Computed values

| Compound | System | Functional | Remark | Result |
|---|---|---|---|---|
| decomposition of surface-bound RhH(PF3)3 to surface-bound Rh(PF3)3 and hydrogen adatom on Rh(111) | - | optB88-vdW//rev-vdW-DF2 | this method puts whole depositions too far uphill; a bond is so stretched that an adsorbate may be little more than its pieces | reaction energy with each species adsorbed separately -0.35 eV |
| a-SiO2 (4.1 OH/nm²) | reaction O-H* + SiH2(NEt2)2 → O-SiH2(NEt2)* + HNEt2 (SiH2(NEt2)2 = bis(diethylamino)silane), 1.45 nm² supercell | HSE06-D3(BJ)//r2SCAN+rVV10 | not checked against measurements; one patch of a glass that a learned potential made; the reference surface relaxed to a lower form; the slab has a lower form | reaction energy to the adsorbed products, relative to the separated reactants -1.49 eV; reaction energy between isolated reactants and isolated products -0.94 eV; E_des of the gaseous product 0.55 eV |
| cyclo[C(CHCH)CHCHCHCHCH]* + O* → cyclo[C(CHC)CHCHCHCHCH]* + OH* on Mo(111) | - | RPBE//rev-vdW-DF2 | not checked against measurements | reaction energy with each species adsorbed separately -0.26 eV |
| loss of one H atom from adsorbed Ti(NH)Br2 to the N/Ti-terminated TiN(100) surface, leaving TiNBr2* and H* | - | optB88-vdW//rev-vdW-DF2 | this method puts whole depositions too far uphill | reaction energy with each species adsorbed separately 0.64 eV |
| OH(a) → H(a) + O(a) dissociation step on the Si-terminated TaSi2(10-12) facet | - | optB88-vdW//rev-vdW-DF2 | not checked against measurements; the surface itself rearranges | reaction energy with each species adsorbed separately -0.82 eV |
| the reaction CH2C(C)CH* → CH2C(C)C* + H* on Ru(0001) | - | optB88-vdW//rev-vdW-DF2 | not checked against measurements | reaction energy with each species adsorbed separately 0.31 eV |
| H-passivated Si(100)-2×1 with each dimer atom bonded to one H | reaction SiCl4 → SiCl3* + Cl* (opening one of the surface's Si-Si bonds), 1.18 nm² supercell | r2SCAN+rVV10 | not checked against measurements; other bonds change too | reaction energy to the adsorbed products, relative to the separated reactants -0.14 eV |
| elementary step SiH3Cl* → SiH3* + Cl* on the Ni-terminated (100) surface of δ-Ni2Si (axes b < a < c) | - | optB88-vdW//rev-vdW-DF2 | not checked against measurements | reaction energy with each species adsorbed separately -0.46 eV |
| chain-C6(ad) → CCCC(ad) + C2(ad) on the Al–Ni termination of NiAl(110) | chain-C6: a chain of bare carbon atoms | optB88-vdW//rev-vdW-DF2 | not checked against measurements | reaction energy with each species adsorbed separately 0.13 eV |
| decomposition of surface-bound SiHF2 to surface-bound SiHF and fluorine adatom on Ir(111) | - | rev-vdW-DF2 | not checked against measurements | reaction energy with each species adsorbed separately 1.03 eV |
| the reaction cyclo[CH2CH2CH2CH2CH]* → cyclo[CH2CH2CH2CHCH]* + H* on Si-terminated hexagonal MoSi2(10-11) | - | r2SCAN+rVV10//rev-vdW-DF2 | not checked against measurements | reaction energy with each species adsorbed separately -0.34 eV |
| dissociation of Mo(NH2)(CO)2* into Mo(CO)2* and NH2* on Mo/N-terminated β-Mo2N(001) | - | r2SCAN+rVV10//rev-vdW-DF2 | this method puts whole depositions too far uphill; the surface itself rearranges | reaction energy with each species adsorbed separately 0.34 eV |
| a-HfO2 (6.7 OH/nm²) | reaction [C6H13S]* + HfCl4 → Cl* + [C6H13S]HfCl3 at a full inhibitor layer of hexanethiol (bound by HexSH + OH* → C6H13S* + H2O; 4.2 per nm²), less one molecule per cell,, 1.19 nm² supercell | HSE06-D3(BJ)//r2SCAN+rVV10 | not checked against measurements; one patch of a glass that a learned potential made; the separated products may be too high | reaction energy between isolated reactants and isolated products 0.30 eV |
| RuAl(110) surface carrying 4.0 Br atoms per nm² on its terrace | etch step *AlBr + *Br → AlBr2(g) (the Al is an adatom, and takes Br from the terrace), 1.00 nm² surface cell | rev-vdW-DF2//r2SCAN+rVV10 | not checked against measurements; its electronic state is in doubt; other bonds change too; r2SCAN+rVV10's magnetism here may be an artefact; the open-shell product is less sure | energy of reaction with the products at infinite separation 3.94 eV; desorption energy of the volatile product 3.93 eV; product desorption energy, starting from its lowest-energy adsorption mode found 3.61 eV |
| decomposition of surface-bound CHC(CF3)O to surface-bound CHC(CF2)O and fluorine adatom on Cu(111) | - | r2SCAN+rVV10//rev-vdW-DF2 | not checked against measurements | reaction energy with each species adsorbed separately 0.68 eV |
| reaction Al(CH3)* → Al* + CH3* on Al/Sc-terminated Al3Sc(111) precovered with 9.5 C per nm² | surface cell area 1.16 nm² | rev-vdW-DF2 | this method puts whole depositions too far uphill; the surface itself rearranges; the layer rearranges into a higher form than its reference, and a lower one may exist; the layer rearranges into a lower form than its reference; an adsorbed state may be short-lived; the layer has a lower arrangement that the search missed; may include a further rebuilding of the surface; the products may have a lower form, or attract | reaction energy with each species adsorbed separately 1.19 eV |
| decomposition of surface-bound CH3N(C)CH2CNCH2 to surface-bound CH3N(C)CH2CNCH and hydrogen adatom on Ni(111) | - | optB88-vdW//rev-vdW-DF2 | not checked against measurements | reaction energy with each species adsorbed separately 0.00 eV |
| splitting of chemisorbed CH2C(CH2)NH2 into adsorbed CH2C(CH2)NH and a hydrogen adatom on Si-terminated NiSi2(111) | - | optB88-vdW//rev-vdW-DF2 | not checked against measurements | reaction energy with each species adsorbed separately -0.33 eV |
| the reaction BHOH* → BH* + OH* on W(110) | - | rev-vdW-DF2 | not checked against measurements | reaction energy with each species adsorbed separately -0.10 eV |
| amorphous Si3N4 functionalized with NH2 (4.3/nm²) and NH (4.3/nm²) | etch step (*N)3Si(NH2) + HF(g) + H2O(g) → (*N)2SiF(NH2) + *NH + H2O(g) (HF breaking the Si-N back bond, with H2O as the proton's relay), Si center with Si-N distances of 1.72, 1.75, 1.77 and 1.77 Å before reaction, 1.77 Å bond cleaved, 1.16 nm² simulation cell | r2SCAN+rVV10 | not checked against measurements; its edge-sharing tetrahedra may be unusually reactive; one patch of a glass that a learned potential made; one site of one small amorphous model; the surface is metastable, as it has a lower form | ΔE_rxn with reactants and products at infinite separation -1.22 eV; energy of reaction from infinitely separated reactants to surface-bound products prior to desorption -1.70 eV; desorption energy E_des of the volatile product 0.47 eV |
| reaction between adsorbed CpTiCl3 and adsorbed AlH3 to form adsorbed CpTiCl2 and AlH3Cl on γ-TiAl(110) with Al termination | - | optB88-vdW//rev-vdW-DF2 | this method puts whole depositions too far uphill; a bond is so stretched that an adsorbate may be little more than its pieces | reaction energy with each species adsorbed separately -1.36 eV |
| the reaction Ir(PF3)4* → Ir(PF3)3* + PF3* on Si-terminated IrSi(011) (axes b < a < c) | - | r2SCAN+rVV10//rev-vdW-DF2 | this method puts whole depositions too far uphill | reaction energy with each species adsorbed separately -2.02 eV |
| reaction Ti(CH3CH(CH3)O)* → Ti(CH3C(CH3)O)* + H* on Si-terminated C54-TiSi2(111) | - | r2SCAN+rVV10//rev-vdW-DF2 | this method puts whole depositions too far uphill | reaction energy with each species adsorbed separately 0.57 eV |
| reaction Al(acac)* → Al* + acac* on Al/Ir-terminated IrAl(110) | acac: acetylacetonate | RPBE//rev-vdW-DF2 | this method puts whole depositions too far uphill | reaction energy with each species adsorbed separately 2.44 eV |